Task: estimate the r2SCAN with HSE06 band edges result for a Cu_Zn center in wurtzite-stannite Cu2ZnSiSe4 (at the allowed chemical potentials that minimize its formation energy).
Answer: defect formation energy at the valence band maximum (q = 0) 0.56 eV and defect formation energy at the valence band maximum (q = -1) 0.63 eV

Task: estimate the r2SCAN with HSE06 band edges result for a Pm_Na center in monoclinic NaZnPO4 (space group P21/c, no. 14) (at the allowed chemical potentials that minimize its formation energy) (remark: further charges may be stable).
Answer: defect formation energy at the valence band maximum (q = +2) -4.32 eV, defect formation energy at the valence band maximum (q = +1) 0.18 eV and defect formation energy at the valence band maximum (q = 0) 4.59 eV

Task: estimate the r2SCAN+rVV10 with HSE06 band edges result for Ag vacancy in AgZnGaTe3 (space group Cm) (in the growth that favours it most).
Answer: defect formation energy at the valence band maximum (q = 0) 0.44 eV and defect formation energy at the valence band maximum (q = -1) 0.47 eV

Task: estimate the r2SCAN with HSE06 band edges result for O vacancy in LaGaOS2 (space group Pbcm) (in the growth that favours it most) (remark: further charges may be stable).
Answer: defect formation energy at the valence band maximum (q = 0) 1.16 eV, defect formation energy at the valence band maximum (q = -1) 3.90 eV and defect formation energy at the valence band maximum (q = -2) 6.58 eV

Task: estimate the r2SCAN+rVV10 with HSE06 band edges result for a V_Cu center in tetragonal ordered CuIn0.5Al0.5Te2 (space group I-42m, no. 121) (at the allowed chemical potentials that minimize its formation energy).
Answer: defect formation energy at the valence band maximum (q = 0) 0.45 eV and defect formation energy at the valence band maximum (q = -1) 0.50 eV

Task: estimate the r2SCAN with HSE06 band edges result for a K_Cs center in beta-Cs2I4O11 (4e (0.37, 0.25, 0.43), μ_i from equilibrium with the host's decomposition phases).
Answer: defect formation energy at the valence band maximum (q = 0) 0.28 eV, defect formation energy at the valence band maximum (q = -1) 3.62 eV and defect formation energy at the valence band maximum (q = -2) 6.33 eV

Q: What does r2SCAN+rVV10 with HSE06 band edges give for interstitial Sb in orthorhombic Sb2Se3 (space group Pnma) (in the growth that favours it most)?
A: The defect formation energy at the valence band maximum (q = +3) is -0.49 eV, the defect formation energy at the valence band maximum (q = +2) is 0.19 eV, the defect formation energy at the valence band maximum (q = +1) is 0.67 eV, the defect formation energy at the valence band maximum (q = 0) is 1.84 eV and the defect formation energy at the valence band maximum (q = -1) is 2.61 eV.

Q: What does r2SCAN+rVV10 with HSE06 band edges give for a Br_N center in β-ZrNBr (at the allowed chemical potentials that minimize its formation energy) (remark: further charges may be stable)?
A: The defect formation energy at the valence band maximum (q = +2) is 0.45 eV.